Simulation summary

1. Ca7Si3N2 [P2/m]: r2SCAN (remark: metallic, and in good metals electrons carry most of the heat) Pugh's ratio B/G 1.37, speed of sound (longitudinal) 6.51 km/s, vt 3.96 km/s, Debye-averaged speed of sound 4.37 km/s, θD 464 K, minimum lattice thermal conductivity κ_min 1.0 W/(m K)
2. triclinic Ca2WN3 [P-1]: r2SCAN Pugh's ratio B/G 2.39, speed of sound (longitudinal) 5.08 km/s, vt 2.63 km/s, Debye-averaged speed of sound 2.95 km/s, θD 354 K, minimum lattice thermal conductivity κ_min 0.94 W/(m K)
3. tetragonal TaAgAu2 [P4/mmm]: r2SCAN (remark: metallic, and in good metals electrons carry most of the heat) Pugh's ratio B/G 3.41, speed of sound (longitudinal) 3.64 km/s, vt 1.67 km/s, Debye-averaged speed of sound 1.89 km/s, θD 217 K, minimum lattice thermal conductivity κ_min 0.58 W/(m K)
4. tetragonal Ti2MnCo5B2 [P4/mbm]: r2SCAN (remark: metallic, and in good metals electrons carry most of the heat) Pugh's ratio B/G 1.54, speed of sound (longitudinal) 7.30 km/s, vt 4.31 km/s, Debye-averaged speed of sound 4.77 km/s, θD 649 K, minimum lattice thermal conductivity κ_min 1.8 W/(m K)